Simulation summary

At the r²SCAN level, GaCdPd6 (P-6m2) shows a calculated bandgap of 0.00 eV.

According to r²SCAN, the (1 1 0) surface plane of SrGeF6 (strontium hexafluorogermanate) (Fm-3m) (5.9 Å slab) has a calculated bandgap of 6.44 eV.